| crystal | symmetry | case | method | remark | result |
|---|---|---|---|---|---|
| initially bare 4H-SiC(11-20), after adsorbing 14.9 HCl per nm² | - | removal of one surface atom as CCl4(g), 1.07 nm² cell | r²SCAN+rVV10 | not checked against measurements; a rebuilt layer, which a real surface needn't reach; an upper bound | removal energy (at the easiest site found, with any ligands taken from the surface) 8.44 eV |
| monoclinic hafnium oxide | - | complex of a N dopant on an O site and a N dopant on an O site, O sites: CN = 3 to Hf, d$_{avg}$ = 2.08 Å, and CN = 3 to Hf, d$_{avg}$ = 2.08 Å, M = 1 μB (q = +3), 2 μB (q = +2), metastable at q = +2 | r2SCAN | it has rearranged away from the named sites; this method missed its lab check | transition level above valence band (+3/+2) 1.57 eV; transition level below conduction band (+3/+2) 3.02 eV |
| diffusion of the pair of substitutional Ti and a vacancy on Al sites along the Σ5 (310)[001] symmetric tilt grain boundary in CsCl-type IrAl | - | - | r2SCAN | not checked against measurements | segregation energy from the same defect in bulk IrAl (negative if bound) -0.34 eV |
| silicon-I | - | Al interstitial defect, q = +2, 1 unpaired spin, without phonon-carrier scattering | r²SCAN + T-matrix and Boltzmann transport | this method missed its lab check on dopants that give free carriers; leaves out scattering by the defect's spin or reorientation | lattice thermal conductivity at 300 K (1e17 defects/cm³) 165 W/(m K); lattice thermal conductivity at 300 K (1e18 defects/cm³) 163 W/(m K); lattice thermal conductivity at 300 K (1e19 defects/cm³) 153 W/(m K); lattice thermal conductivity at 300 K (1e20 defects/cm³) 109 W/(m K); lattice thermal conductivity at 300 K (1e21 defects/cm³) 54.6 W/(m K) |
| lone Nb adatom on an octahedrally coordinated (1T) HfS$_2$ monolayer | - | - | transition-state theory on rev-vdW-DF2 with r²SCAN+rVV10's prefactor | the same calculation in r2SCAN+rVV10 missed its lab check on barriers | rate per path of hopping in the easiest direction (25 °C) 7.1e-10 s⁻¹; rate per path of hopping in the easiest direction (100 °C) 1.8e-05 s⁻¹; rate per path of hopping in the easiest direction (250 °C) 1.9 s⁻¹; rate per path of hopping in the easiest direction (400 °C) 1200 s⁻¹ |
| NbN | P-6m2 | Ga migration by the vacancy mechanism, on Nb's site, paired with a vacancy of Nb | PBEsol on r²SCAN geometries | the same calculation in r2SCAN missed its lab check | activation energy of diffusion at a fixed vacancy concentration 2.39 eV |
| amorphous In-Ga oxide (In:Ga = 1:5) | - | O atom (bonded to 3 Ga; 2.61 Å from the defect) at an O vacancy with one H 2.8 Å away (charge -1; as H on metal; the missing O was bonded to 3 Ga; the metals nearest to the vacant site are Ga at 1.5 Å, Ga at 1.7 Å, Ga at 2.2 Å, Ga at 3.2 Å and Ga at 3.3 Å) | r2SCAN | such values missed their lab check; a learned potential made the glass; metals trap two of the electrons, and in HSE06 such forms are almost never as stable as charge +1 | quadrupole coupling C_Q of ¹⁷O 6.30 MHz; field-gradient asymmetry η 0.21 |
| elementary step Hf(NH)Br$_3$* → HfBr$_3$* + NH* on HfN(100) with mixed Hf/N termination | - | - | rev-vdW-DF2 | this method puts whole depositions too far uphill | reaction energy (each species adsorbed separately) 2.29 eV |
| MoO2Br2 adsorbed on Si-terminated Mo3Si(110) precovered with 7.4 Br per nm² | - | 1.35 nm² cell | optB88-vdW//rev-vdW-DF2 | the same calculation in rev-vdW-DF2 missed its lab check on clean surfaces; it may split as it lands; it binds differently on the clean surface | change in adsorption energy from the clean surface (positive if weaker) 2.84 eV |
| SiH$_2$Br* dissociation into SiH$_2$* + Br* on ScSi(010) (Sc/Si termination, c < a < b setting) | - | - | optB88-vdW//rev-vdW-DF2 | not checked against measurements; a bond is so stretched that an adsorbate may be little more than its pieces | reaction energy (each species adsorbed separately) -0.71 eV |
| hexagonal lanthanum oxide | P$\bar{3}$m1 | Co dopant on a La site, spin state with total moment 2 μB for defect charge -2 and 1 μB for defect charge -3 | r2SCAN | it has rearranged away from the named sites; such energies were too low in their lab check | vertical photoionization energy (electron release from charge -3) 1.10 eV |
| amorphous InGaO_x (In/Ga = 1/1) | - | O atom (bonded to 1 In and 2 Ga; 2.73 Å from the defect) at interstitial H (charge -1; as a hydroxyl; nearest metals In at 2.4 Å, Ga at 2.4 Å, Ga at 2.5 Å, Ga at 2.8 Å and Ga at 3.1 Å) | HSE06 on r²SCAN geometries | such values missed their lab check; a learned potential made the glass; it may ionize in a larger cell; metals trap two of the electrons, and in HSE06 such forms are almost never as stable as charge +1 | quadrupole coupling C_Q of ¹⁷O 3.93 MHz |
| β-silicon nitride | P6$_3$/m | complex of a C dopant on a Si site and a Hf dopant on a Si site, -3 charge state, S = 1/2, symmetry close to C1 | DD-PBE0 on HSE06 geometries | - | net spin on all the C atoms 0.52 electrons; net spin on all the Hf atoms 0.06 electrons; net spin on all the N atoms 0.30 electrons; net spin on all the Si atoms 0.12 electrons |
| amorphous In-Ga-Zn oxide (In:Ga:Zn = 2:1:1) | - | nearest metal to an H on metal at an O vacancy holding two H (charge 0) | r2SCAN | such values missed their lab check; a learned potential made the glass | size of the quadrupole coupling C_Q of ⁶⁷Zn (mean over 4 sites where that is Zn) 22.6 MHz; size of the quadrupole coupling C_Q of ⁶⁷Zn (lowest of 4 sites where that is Zn) 18.1 MHz; size of the quadrupole coupling C_Q of ⁶⁷Zn (highest of 4 sites where that is Zn) 31.7 MHz; scatter (1σ) of the size of the quadrupole coupling C_Q of ⁶⁷Zn (over 4 sites where that is Zn) 6.2 MHz |
| non-crystalline LaSi$_2$ | - | quenched from the melt | PBEsol | a learned potential made the glass | density of states at the Fermi level 0.46 states/(eV atom); energy above the I41/amd crystal 0.254 eV/atom |
| a-Ta$_2$O$_5$ between two TiN(001) contacts (5.2 extra O/nm²) | - | O atom (bonded to 2 Ta at 1.90 to 2.05 Å with an angle of 130°; 1.8 Å from the defect's centre; 3.2 Å into the amorphous Ta2O5 from the electrode's outer plane) at an O vacancy (1.9 Å into the amorphous Ta2O5 from the electrode's outer plane) in a stack | LAK ΔSCF on r²SCAN geometries | atoms' shifts narrowly missed their lab check; one small model of the interface; a lower structure may be missing; the shift's zero is unsure by a few tenths of an eV | core-level O 1s binding-energy shift (relative to the mean line 3 to 5.5 Å from the metal in the amorphous Ta2O5 without the defect) -0.23 eV |
| Rh(111) slab, initially bare, with O surface coverage of 1.3 atoms per square nanometre | - | reaction 1/2 O2(g) → O(surface), simulation cell with a 0.75 nm² cross-section parallel to the surface | rev-vdW-DF2//r²SCAN+rVV10 | r2SCAN+rVV10 missed its lab check; its electronic state is in doubt; r2SCAN+rVV10's magnetism here may be an artefact | mean reaction energy (from zero up to this coverage) -2.21 eV |
| Si2N2O | Cmc21 | Sb on Si's site, net spin 1 μB at charge 0 and 0 μB at charge -1 | r2SCAN | such barriers missed their lab check, and real ones can be far lower | classical capture barrier from the configuration-coordinate curves (electron capture at charge 0) 0.73 eV; Marcus capture barrier (electron capture at charge 0) 0.62 eV; classical capture barrier from the configuration-coordinate curves (hole capture at charge -1) 0.70 eV; Marcus capture barrier (hole capture at charge -1) 0.40 eV |
| crystalline InAs (F-43m) containing 6.25 Sb_As impurities per hundred As sites (1.1×10²¹ cm⁻³) | - | neutral dopants in a periodic supercell, lattice constants fixed at the undoped r2SCAN+rVV10 values, without SOC | HSE06 on r²SCAN geometries | not checked against measurements | number of free carriers per dopant in the host's bands 0.00; computed band gap of the undoped host 0.377 eV; computed gap between the doped cell's filled and empty bands (at the sampled k-points) 0.410 eV |
| titanium silicate model compound SiF$_3$-OTi(OH)$_3$ undergoing Si–O cleavage by HF$_2$⁻ in aqueous medium | - | 3 additional explicit water molecules, 1 M etchant, associative mechanism | r²SCAN-D4/SMD//B3LYP-D4 | this method missed its lab check; includes the metal's uptake of water; the metal may hold too few waters; forms with a further bridge, which can be much lower, were left out | Gibbs energy of the third intermediate relative to the separated reactants (adduct, 25 °C) -60.8 kJ/mol; Gibbs energy of the fourth transition state relative to the separated reactants (Si-O breaks, 25 °C) -9.9 kJ/mol; Gibbs energy of the product complex relative to the separated reactants (25 °C) -47.4 kJ/mol |
| the gas-phase protolysis ScCl2I + HI → ScClI2 + HCl | - | - | r²SCAN-D4//ωB97X-D3(BJ) | the same calculation in ωB97M-V missed its lab check on transition metals' reaction enthalpies | reaction enthalpy at 298 K 11.6 kJ/mol |
| bare Al(111) | - | ordered monolayer of the alkyne C12H5F17 (R-C≡CH → RCC* + ½ H2, R = 1H,1H,2H,2H-perfluorodecyl), 3.63 molecules per nm², 1 per cell | rev-vdW-DF2 | not checked against measurements; a thicker slab binds a little more weakly | reaction energy per molecule (from the uncoated surface and the gas, negative if favourable) -1.10 eV; reaction energy per area (from the uncoated surface and the gas, negative if favourable) -4.0 eV/nm² |
| rock-salt magnesium oxide | - | complex of a N dopant on an O site and a N dopant on an O site, charge +1, spin 1/2, about D2h symmetry, nucleus: Mg with 4 O at 1.95 to 2.20 Å and 2 N at 1.97 Å, 1.97 Å from the atom with the most spin, mean of 2 alike | PBEsol on HSE06 geometries | this charge is never the stable one; the isotropic part lacks core polarization | isotropic ²⁵Mg hyperfine coupling a 2.05 MHz; axial ²⁵Mg hyperfine coupling b (A∥ = a + 2b) -0.26 MHz |
| BaTiO3 | P4mm | tetragonal perovskite structure, in tension along [101], other stresses relaxed | PBEsol | the same calculation in r2SCAN missed its lab check; in r2SCAN the structure is unstable, or nearly so, even before it's strained; the functionals may not fail in the same way; earlier instabilities weren't tested; the crystal gives way abruptly | ideal tensile strength (first peak of the true stress) 9.51 GPa |
| zinc-blende GaAs | F-43m | Sn on As's site, charge 0, spin 1/2, about C1 symmetry, nucleus: As with 4 Ga at 2.45 to 2.47 Å, 3.99 Å from the atom with the most spin | HSE06 | probably depends on the cell's size; sensitive to the k-mesh; rough, as it's sensitive to the k-mesh | quadrupole coupling eQVzz/h of ⁷⁵As -5.35 MHz; field-gradient asymmetry η 0.72 |
| Al replacing In, plus added F, near the interface of an amorphous HfO$_2$ layer on amorphous In$_2$O$_3$ | - | in the amorphous In$_2$O$_3$, 3.0 Å away from interface 1 | r2SCAN | one site in one model; includes a wider rearrangement of the stack; not checked against measurements | binding energy (positive if bound) relative to interstitial F 5.8 Å into the amorphous In2O3 (Fermi level at mid-gap of amorphous In2O3) 0.63 eV; binding energy (positive if bound) relative to interstitial F 5.8 Å into the amorphous In2O3 (Fermi level at the CBM of amorphous In2O3) 0.97 eV |
| reaction Pt(acac)2(g) + 16 N2O(g) → Pt(s) + 10 CO2(g) + 7 H2(g) + 16 N2(g) | - | acac: acetylacetonate | ωB97M(2) with measured sublimation enthalpies | the same calculation in ωB97M-V missed its lab check | reaction enthalpy at 298 K -47.87 eV |
| dimolybdenum carbide (Mo$_2$C) | Pbcn | Rh diffusion via vacancies, on the Mo site, paired with a V_Mo, axes a < c < b | RPBE on r²SCAN geometries | the same calculation in r2SCAN missed its lab check | activation energy of diffusion at a fixed vacancy concentration 2.32 eV |
| dysprosium oxide (Dy$_2$O$_3$) | Ia$\bar{3}$ | Ga dopant on a Dy site, Wyckoff site 8a, coordination number 6 with O ligands, mean distance 2.28 Å, optimal growth conditions for this dopant, elemental-referenced chemical potentials -3.89 eV (Ga) and -7.83 eV (Dy) | r²SCAN with HSE06 band edges + a polaron self-interaction correction | the guest's 4f shell is frozen; not checked against measurements | formation energy with Fermi level at valence band top (charge +1) 0.75 eV |
| gas-phase dissociative attachment (e + BCl$_2$(NC$_4$H$_8$) → NC$_4$H$_8$ + BCl$_2$⁻) | - | ligand: pyrrolidino | CCSD(T)//ωB97X-D3(BJ) | not checked against measurements | thermochemical threshold energy at 0 K 4.01 eV |
| the reaction Ru(cymene)(tmm)* → Ru(cymene)* + tmm* on Ru(0001) precovered with 5.0 O per nm² | - | 1.59 nm² cell, cymene: p-cymene, tmm: trimethylenemethane | harmonic transition-state theory on rev-vdW-DF2 | this method missed its lab check on clean surfaces' barriers; the path may rise further; any barrier to entering the layer is left out; only an estimate, as no saddle converged; may be too fast, as any rise to the separated fragments isn't counted | log10 of the reaction probability per collision from the gas (300 °C, if the layer doesn't block it) -3.4 |
| SiHCl$_3$/NiSi(111) (Ni/Si termination, acac precoverage 1.9 × 10¹⁴ cm⁻²) | - | 1.54 nm² cell, acac: acetylacetonate | r²SCAN+rVV10//rev-vdW-DF2 | the same calculation in rev-vdW-DF2 missed its lab check on clean surfaces; the clean surface's cell may differ in width | change in adsorption energy from the clean surface (positive if weaker) -0.09 eV |